First-principles data

## amorphous In-Zn-O with In:Zn = 1:2, Zn atom (bonded to 6 O; to 4 O without the defect; 2.53 Å from the defect) at interstitial H (charge +1; as a hydroxyl; nearest metals Zn at 2.3 Å, Zn at 2.4 Å, In at 2.5 Å, Zn at 2.5 Å and Zn at 2.6 Å)
r²SCAN results
remark: such values missed their lab check; a learned potential made the glass
electric quadrupole interaction constant C_Q(⁶⁷Zn): -16.2 MHz
EFG tensor asymmetry: 0.47

## polar orthorhombic (Pca21) ZrO2 with Ce on 6.25% of the cation sites, (001) epitaxial film, biaxial strain of +2%, alloy modelled by one Zr30Ce2O64 SQS, spatially uniform switching by oxygen transit through the metal planes, via Pbcm
HSE06 on r2SCAN+rVV10 geometries results
remark: not checked against measurements
switching barrier Eb: 181.2 meV per formula unit